First-principles data

Compound & Symmetry & System & Method & Remark & Result \\
\hline
perovskite SrHfS3 & Pnma & - & HSE06 & - & calculated largest energy gap near the Fermi level 2.302 eV; calculated highest occupied to lowest unoccupied eigenvalue gap 2.302 eV \\
K$_{2}$PtI$_{4}$ & P4/mmm, No. 123 & - & B3LYP & doubtful: the k-points may have missed a band edge, or a crossing of bands & calculated energy band gap 2.54 eV \\
Sc$_{4}$RuCu$_{2}$Ga & R-3m, No. 166 & - & PBEsol & - & bulk elastic modulus 108 GPa \\
Al$_{5}$NAs$_{3}$Sb & P1, No. 1 & point defect Si$_{\mathrm{Sb}}$, 1 in every 4 substituted & r²SCAN & doubtful: it includes the strain energy of another functional's geometry & substitution energy E$_{sub}$ 0.68 eV \\
W$_{2}$TiVO$_{8}$ & Pmm2, No. 25 & - & r²SCAN & - & length of lattice vector a 3.922 angstrom; cell length b 6.082 angstrom; unit-cell parameter c 9.026 angstrom \\
pyrite PtP$_{2}$ & - & point defect As$_{\mathrm{P}}$, 1 in every 32 substituted & PBE0@PBE & - & calculated largest energy gap near the Fermi level 2.162 eV; calculated highest occupied to lowest unoccupied eigenvalue gap 2.162 eV \\
YCu2O4 & C2/c & P substituting for O, 1 in 16 & HSE12 & doubtful: the cell isn't fully relaxed & density of states N(E) averaged over approximately E$_{F}$ ± 0.4 eV 0.000 states/eV per atom; net spin magnetization integrated over the cell 5 Bohr magnetons; maximum local spin moment 0.747 Bohr magnetons \\
Pt5Al & C2/m & (110) surface, 10.9 Å film & r²SCAN & - & density of states N(E) averaged over approximately E$_{F}$ ± 0.2 eV 0.904 states/eV per atom \\